DFT results

Crystal & Space group & Method & Result \\
\hline
AlLa$_9$Sn$_2$ & P4/mmm & r2SCAN & mean Bader basin volume V$_{Bader}$ of La 29.0 Å^3; mean Bader basin volume V$_{Bader}$ of Al 37.4 Å^3; mean Bader basin volume V$_{Bader}$ of Sn 41.5 Å^3 \\
Ni5PdGa2 & Pbam & r2SCAN & closest Ni–Ga contact distance 2.47 Å; minimum Ni–Ni interatomic distance 2.49 Å; closest Ni–Pd contact distance 2.56 Å \\